Calculated properties

crystal & system & method & clamped-ion piezoelectric constant e33 [C/m²] & e33, ionic part [C/m²] & clamped-ion C33 [GPa] \\
\hline
polar orthorhombic (Pca21) HfO2 with C on 3.12% of the anion sites and compensating vacancies on 3.12% of the O sites & stress-free, Hf32C2O60 cell, single domain, axis 1 the long one and 3 along the polarization as counted from fluorite & r2SCAN+rVV10 & 0.59 & -1.87 & 447 \\
polar orthorhombic HfO2 (space group 29) with cation-site Ba at 6.25% and compensating O vacancies on 3.12% of the O sublattice & single-domain (111) epitaxial film at -2% in-plane biaxial strain, single Hf30Ba2O62 SQS, 1 ∥ long axis, 3 ∥ polarization defined relative to the fluorite phase & r2SCAN+rVV10 & 0.53 & -2.69 & 442 \\